Simulation summary

amorphous InGaZnO₄ (a-InGaZnO₄), In atom (bonded to 5 O; 2.07 Å from the defect) at an O vacancy (charge +2; the missing O was bonded to 1 In and 2 Ga; nearest metals In at 2.1 Å, Ga at 2.6 Å, Ga at 2.7 Å, Ga at 2.8 Å and Zn at 3.0 Å); HSE06 on r2SCAN geometries (remark: such values missed their lab check, which had only other elements; a learned potential made the glass; includes a lasting rearrangement of the glass); quadrupole coupling C_Q of ¹¹⁵In: -186 MHz